Calculated properties

Crystal & Case & Theory & Remark & Result \\
\hline
TiBr$_4$ adsorbed at the bare (100) facet of TiN & intact molecule, surface coverage 0.86 nm^-2 & rev-vdW-DF2 & the same calculation in r2SCAN+rVV10 missed its lab check & E$_{ad}$ (negative values indicate attraction to the surface) -3.79 eV \\
C$_2$H$_2$(ads) on O-precovered Mo(110) with an O areal density of 10.7 × 10^14 cm⁻² & cell cross-section 1.12 nm^2 & optB88-vdW//rev-vdW-DF2 & the same calculation in rev-vdW-DF2 missed its lab check on clean surfaces; the layer has a lower arrangement that the search missed & adsorption energy, with more negative values meaning stronger binding -3.27 eV; adsorption energy relative to that on the clean surface (positive = destabilized) 0.71 eV \\
C2H4 adsorbed on bare monoclinic HfO2(-111) & coverage 0.76 per nm², intact & r²SCAN+rVV10 & - & E$_{ad}$ (negative values indicate attraction to the surface) -0.66 eV \\
Hf(OiPr)4 adsorbed on β-Si3N4(0001) with 6.0 NH2 and 6.0 NH per nm² & intact molecule, surface coverage 0.67 nm^-2 & rev-vdW-DF2//r²SCAN+rVV10 & not checked against measurements; counts from the monomer, though the vapour can be largely dimers & E$_{ad}$ (negative values indicate attraction to the surface) -1.19 eV \\